Calculations on CsLuSeTe (Pmm2, #25) with PBE yield a formation energy from the elements of -1.26 eV/atom.
In experiments on SiO2 (tridymite), the formation enthalpy is -217.1 kcal/mol. Calculations on silica (Ima2, #46) with r2SCAN (remark: doubtful: it includes the strain energy of another functional's geometry) yield a formation energy from the elements of -3.04 eV/atom.
With MACE-MPA-0 (machine-learned potential), we obtain for YSc2InN4 (R-3m) a formation energy from the elements of -1.30 eV/atom.
With PET-OMat-S (machine-learned potential), we obtain for FePt2Ni (P3m1, #156) a formation energy from the elements of -0.07 eV/atom.
Calculations on WGeV (I4mm) with PBE yield a formation energy from the elements of -0.02 eV/atom.
With revPBE, we obtain for W8CoPtSi2 (P422, #89) (remark: doubtful: it includes the strain energy of another functional's geometry) a formation energy from the elements of -0.04 eV/atom.
Calculations on Pb4Sn3Se7 (R-3m) (R-3m order with 14% unlike pairs) with LDA yield a formation energy from the elements of -0.49 eV/atom.
With r2SCAN, we obtain for a 2D slab of gallium selenide (remark: doubtful: it includes the strain energy of another functional's geometry) a formation energy from the elements of -0.66 eV/atom.
Calculations on CrNbO2S2 (Cmmm, #65) with LDA (remark: doubtful: it includes the strain energy of another functional's geometry) yield a formation energy from the elements of -1.71 eV/atom.
With PBE+D3(BJ), we obtain for AsPSeTe2 (R3m, #160) a formation energy from the elements of 0.01 eV/atom.
With PBEsol, we obtain for Zr2TiO6 (P-3m1) (remark: doubtful: it includes the strain energy of another functional's geometry) a formation energy from the elements of -3.29 eV/atom.
Calculations on AlBa2NbO6 (P4/mmm, #123) with PBEsol yield a formation energy from the elements of -3.00 eV/atom.
With PET-OMat-S (machine-learned potential), we obtain for NiAuGe2 (Pmn2_1, #31) a formation energy from the elements of -0.05 eV/atom.
Calculations on RuMo (Pm-3m, #221) with PBE yield a formation energy from the elements of 0.34 eV/atom.
Calculations on HoFe4As12 (Im-3, #204) with PBE yield a formation energy from the elements of -0.35 eV/atom.
With LDA, we obtain for InAlN2 (P3m1, #156) (remark: doubtful: it includes the strain energy of another functional's geometry) a formation energy from the elements of -0.82 eV/atom.